First-principles data

r2SCAN ΔSCF gives the Oᵢ defect in w-AlN (charge 0, atom: Al with 1 O at 1.73 Å and 3 N at 1.86 to 1.88 Å, 1.7 Å from the defect) (remark: such values missed their lab check, which had only other elements) an Al 2p BE shift vs. pristine crystal of 0.06 eV, an initial-state term of ΔE_B(Al 2p) (defective minus perfect crystal) of 0.01 eV and a screening contribution to the Al 2p binding-energy shift with respect to the pristine crystal of 0.05 eV.

LAK ΔSCF on r2SCAN geometries gives an Al atom (bonded to 5 O at 1.76 to 2.00 Å; 2.2 Å from the defect's centre; 4.0 Å into the amorphous Al2O3 from the electrode's outer plane) at an O vacancy (3.9 Å into the amorphous Al2O3 from the electrode's outer plane) in a stack of TiN(001)/a-Al₂O₃/TiN(001) MIM structure with 5.2 added oxygen atoms per nm² (remark: atoms' shifts narrowly missed their lab check; one small model of the interface; the stack has a lower, rebuilt form; the shift's zero is unsure by a few tenths of an eV; the frozen core made Al's shifts 12% off in test molecules) an Al 2p binding energy shift with respect to the average in defect-free amorphous Al₂O₃ at 3–5.5 Å from the metal of 0.10 eV.

PBEsol ΔSCF on HSE06 geometries predicts that an Al atom (bonded to 3 O at 1.74 to 1.80 Å and 1 N at 1.78 Å; bonded to the added N; 0.5 Å into the amorphous Al2O3 from the interface) at an O vacancy with added N (charge -1; 0.1 Å into the amorphous InGaZnO4 from the interface) in a stack of amorphous Al₂O₃ film on amorphous InGaZnO₄ (remark: atoms' shifts narrowly missed their lab check; one small model of the interface; includes a wider rearrangement of the stack; the frozen core made Al's shifts 12% off in test molecules) has an Al 2p XPS peak shift toward higher binding energy from the average position inside the amorphous Al₂O₃ before the defect is introduced of -0.84 eV, an Al 2p initial-state shift with respect to the average binding energy in the interior of the amorphous Al₂O₃ without the defect of -0.56 eV and a core-hole screening part of the aluminum 2p XPS peak shift from the mean position inside the defect-free amorphous Al₂O₃ layer of -0.28 eV.

PBEsol ΔSCF on r2SCAN geometries predicts that the V(As) defect in zinc-blende AlAs (F-43m) (charge +1, atom: Al with 3 As at 2.46 Å, 2.4 Å from the defect) (remark: such values missed their lab check, which had only other elements) has an Al 2p BE shift vs. pristine crystal of 0.42 eV.

HSE06 ΔSCF on r2SCAN geometries predicts that the N(O) defect in α-Al₂O₃ (R-3c) (charge +3, atom: Al with 5 O at 1.77 to 2.02 Å and 1 N at 2.09 Å, 2.1 Å from the defect) (remark: such values missed their lab check, which had only other elements) has an Al 2p BE shift vs. pristine crystal of 1.62 eV.

r2SCAN ΔSCF on HSE06 geometries gives an Al atom (bonded to 6 O at 1.91 to 2.01 Å; 1.0 Å into the amorphous Al2O3 from the interface) in a stack of orthorhombic HfO₂(100)/amorphous Al₂O₃ stack (remark: atoms' shifts narrowly missed their lab check; one small model of the interface; the frozen core made Al's shifts 12% off in test molecules) an Al 2p core-level shift with respect to the mean binding energy in the a-Al₂O₃ interior of 0.32 eV.

PBEsol ΔSCF on HSE06 geometries predicts that an Al atom (bonded to 5 O at 1.77 to 2.05 Å; 3.2 Å into the amorphous Al2O3 from the SiO2/Al2O3 interface nearest the channel's lower face) in a stack of Al2O3/SiO2 on Si(001) (remark: atoms' shifts narrowly missed their lab check; one small model of the interface; a final state kept from drawing electrons into an empty level; the frozen core made Al's shifts 12% off in test molecules) has an Al 2p core-level shift with respect to the mean binding energy in the a-Al₂O₃ interior of 0.41 eV, an initial-state contribution to the Al 2p core-level shift relative to the mean line inside the amorphous Al₂O₃ of 0.44 eV and a final-state contribution to the Al 2p core-level shift relative to the mean line inside the amorphous Al₂O₃ of -0.03 eV.

HSE06 ΔSCF predicts that an Al atom (bonded to 4 O at 1.75 to 1.77 Å; 1.9 Å into the amorphous Al2O3 from the interface) in a stack of Al2O3 on In-terminated InAs(001) (remark: atoms' shifts narrowly missed their lab check; one small model of the interface; the frozen core made Al's shifts 12% off in test molecules) has an Al 2p core-level shift with respect to the mean binding energy in the a-Al₂O₃ interior of -0.74 eV.